DFT results

Compound  Space group  Method  Result
Y3RuAl3  No. 12  r2SCAN meta-GGA  mean Bader charge (Y) 1.51 e; mean Bader charge (Ru) -3.15 e; mean Bader charge (Al) -0.46 e
C26H22Br2N2O4  No. 2  r²SCAN+rVV10  mean Bader charge (C) 0.20 e; mean Bader charge (H) 0.13 e; mean Bader charge (O) -1.24 e; mean Bader charge (N) -1.35 e; mean Bader charge (Br) -0.09 e
C18H12N6NiS4  No. 2  r²SCAN+rVV10  mean Bader charge (Ni) 0.54 e; mean Bader charge (C) 0.31 e; mean Bader charge (N) -1.31 e; mean Bader charge (H) 0.20 e; mean Bader charge (S) -0.13 e
SrSnVF6  No. 163  r²SCAN+U  mean Bader charge (Sr) 1.72 e; mean Bader charge (Sn) 1.67 e; mean Bader charge (V) 1.61 e; mean Bader charge (F) -0.83 e
BaBiO2I  No. 63  r2SCAN meta-GGA  mean Bader charge (Ba) 1.57 e; mean Bader charge (Bi) 1.78 e; mean Bader charge (O) -1.29 e; mean Bader charge (I) -0.76 e
CsYbAlTe3  Cmcm  r²SCAN+rVV10  mean Bader charge (Cs) 0.78 e; mean Bader charge (Yb) 1.46 e; mean Bader charge (Al) 1.91 e; mean Bader charge (Te) -1.38 e
Sr5ZnIn4  No. 123  r2SCAN meta-GGA  mean Bader charge (Sr) 1.27 e; mean Bader charge (Zn) -1.22 e; mean Bader charge (In) -1.28 e
C16H26Cu2N4O12  No. 2  r²SCAN+rVV10  mean Bader charge (N) -0.72 e; mean Bader charge (H) 0.25 e; mean Bader charge (Cu) 1.19 e; mean Bader charge (C) 0.55 e; mean Bader charge (O) -1.23 e
Au4Zn2AlSn  R-3m  r2SCAN meta-GGA  mean Bader charge (Au) -0.94 e; mean Bader charge (Zn) 0.60 e; mean Bader charge (Al) 1.93 e; mean Bader charge (Sn) 0.63 e
Ca2CuZn3Ga4  P-4m2  r2SCAN meta-GGA  mean Bader charge (Ca) 1.40 e; mean Bader charge (Cu) -0.39 e; mean Bader charge (Zn) -0.34 e; mean Bader charge (Ga) -0.35 e
PaPu2F12  No. 12  r²SCAN+U  mean Bader charge (Pa) 3.37 e; mean Bader charge (Pu) 2.67 e; mean Bader charge (F) -0.73 e
Sc2InAl  No. 123  r2SCAN meta-GGA  mean Bader charge (Sc) 1.25 e; mean Bader charge (In) -1.17 e; mean Bader charge (Al) -1.34 e